[r2SCAN-D4//ωB97X-D3(BJ)] gas-phase dissociative electron attachment e⁻ + SiI(OMe)2 → SiI(OMe) + OCH3⁻ (remark: not checked against measurements): thermodynamic threshold energy at 0 K = 1.60 eV
[CCSD(T)//ωB97X-D3(BJ)] polar dissociation of an isolated SiHFBr2 molecule to SiHBr2⁺ and F⁻ by electron impact (remark: not checked against measurements): thermodynamic threshold energy at 0 K = 10.81 eV
[r2SCAN-D4//ωB97X-D3(BJ)] electron-attachment-induced cleavage of vapor-phase TiF2Cl2 into neutral TiFCl2 and the atomic fluorine anion (remark: not checked against measurements): thermodynamic threshold energy at 0 K = 2.54 eV
[PBE0-D3(BJ)//ωB97X-D3(BJ)] gas-phase EI fragmentation RuI4 + e⁻ → [RuI3]⁺ + I + 2e⁻ (remark: not checked against measurements; includes a large, rough spin-orbit shift; a ground state's spin is unsure): thermodynamic threshold energy at 0 K = 10.09 eV
[CCSD(T)//ωB97X-D3(BJ)] gas-phase electron-impact dissociative ionization C3F3 + e⁻ → CF⁺ + CF2C + 2e⁻, parent molecule: trifluoropropargyl radical (remark: not checked against measurements): thermodynamic threshold energy at 0 K = 14.19 eV
[ωB97M-V//ωB97X-D3(BJ)] gas-phase dissociative electron attachment e⁻ + InF3(SMe2) → InF2(SMe2)⁻ + F (remark: not checked against measurements): thermodynamic threshold energy at 0 K = 2.08 eV
[r2SCAN-D4//ωB97X-D3(BJ)] polar dissociation of an isolated CoCl3 molecule to CoCl2⁺ and Cl⁻ by electron impact (remark: not checked against measurements): thermodynamic threshold energy at 0 K = 8.92 eV
[B2GP-PLYP-D3(BJ)//ωB97X-D3(BJ)] electron-attachment-induced cleavage of vapor-phase ZrHF2 into neutral ZrF2 and the atomic hydrogen anion (remark: not checked against measurements; a ground state's spin is unsure): thermodynamic threshold energy at 0 K = 2.66 eV
[PBE0-D3(BJ)//ωB97X-D3(BJ)] gas-phase dissociative electron attachment e⁻ + Ir(C5Me5) → Ir + C5Me5⁻ (remark: not checked against measurements; includes a large, rough spin-orbit shift; a ground state's spin is unsure): thermodynamic threshold energy at 0 K = 1.81 eV
[CCSD(T)//ωB97X-D3(BJ)] the gas-phase dissociative electron attachment e⁻ + TeMe(SiH3) → Te(SiH3)⁻ + CH3 (remark: not checked against measurements): thermodynamic threshold energy at 0 K = -0.20 eV
[r2SCAN-D4//ωB97X-D3(BJ)] gas-phase dissociative electron attachment e⁻ + NiMe → Ni + CH3⁻ (remark: not checked against measurements; the double hybrid and the other functionals disagree; an electronic state is unsure): thermodynamic threshold energy at 0 K = 2.54 eV
[CCSD(T)//ωB97X-D3(BJ)] gas-phase ion-pair formation e⁻ + isoprene → CH3CCH2⁺ + C2H3⁻ + e⁻, parent molecule: 2-methyl-1,3-butadiene (remark: not checked against measurements): thermodynamic threshold energy at 0 K = 11.70 eV
[r2SCAN-D4//ωB97X-D3(BJ)] the gas-phase dissociative ionization e⁻ + Hdmae → dmae + H⁺ + 2 e⁻, parent molecule: 2-dimethylaminoethanol, dmae: 2-dimethylaminoethoxyl radical: thermodynamic threshold energy at 0 K = 17.61 eV
[ωB97M-V//ωB97X-D3(BJ)] gas-phase dissociative ionization e⁻ + MoO2Cl(NMe2) → MoO2Cl + NMe2⁺ + 2 e⁻ (remark: not checked against measurements; a ground state's spin is unsure; the ion is taken intact, though it has a lower isomer): thermodynamic threshold energy at 0 K = 12.36 eV
[B2GP-PLYP-D3(BJ)//ωB97X-D3(BJ)] gas-phase dissociative ionization e⁻ + CH2CHO → CH2=C=O + H⁺ + 2 e⁻, parent molecule: vinoxy radical (remark: not checked against measurements): thermodynamic threshold energy at 0 K = 14.99 eV
[ωB97M-V//ωB97X-D3(BJ)] Co⁻ + Cl channel of DEA to gaseous CoCl (remark: not checked against measurements; the double hybrid and the other functionals disagree): thermodynamic threshold energy at 0 K = 3.16 eV
[CCSD(T)//ωB97X-D3(BJ)] gas-phase dissociative electron attachment e⁻ + PhSH → Ph + SH⁻, parent molecule: benzenethiol (remark: not checked against measurements): thermodynamic threshold energy at 0 K = 1.46 eV
[ωB97M-V//ωB97X-D3(BJ)] the gas-phase dissociative electron attachment e⁻ + BMe(OH) → BMe + OH⁻ (remark: not checked against measurements): thermodynamic threshold energy at 0 K = 3.37 eV
[ωB97M-V//ωB97X-D3(BJ)] polar dissociation of an isolated CClBrI molecule to CClBr⁺ and I⁻ by electron impact (remark: not checked against measurements): thermodynamic threshold energy at 0 K = 7.62 eV
[B2GP-PLYP-D3(BJ)//ωB97X-D3(BJ)] OH⁻ formation from gaseous WO2(OH) by electron-induced ion-pair dissociation, leaving WO2⁺ (remark: not checked against measurements): thermodynamic threshold energy at 0 K = 12.18 eV
[B2GP-PLYP-D3(BJ)//ωB97X-D3(BJ)] gas-phase dissociative ionization e⁻ + TiCpCl3 → TiCpCl2 + Cl⁺ + 2 e⁻ (remark: not checked against measurements): thermodynamic threshold energy at 0 K = 16.73 eV
[B2GP-PLYP-D3(BJ)//ωB97X-D3(BJ)] gas-phase dissociative electron attachment e⁻ + Ru(allyl)2(cod) → Ru(allyl)2⁻ + cod, cod: 1,5-cyclooctadiene (remark: not checked against measurements): thermodynamic threshold energy at 0 K = 1.67 eV
[B2GP-PLYP-D3(BJ)//ωB97X-D3(BJ)] the gas-phase dissociative ionization e⁻ + SiMeI2 → SiI2 + CH3⁺ + 2 e⁻ (remark: not checked against measurements): thermodynamic threshold energy at 0 K = 11.89 eV
[B2GP-PLYP-D3(BJ)//ωB97X-D3(BJ)] OH⁻ + O dissociation channel of electron attachment to an isolated HO2 molecule, parent molecule: hydroperoxyl radical (remark: not checked against measurements): thermodynamic threshold energy at 0 K = 0.90 eV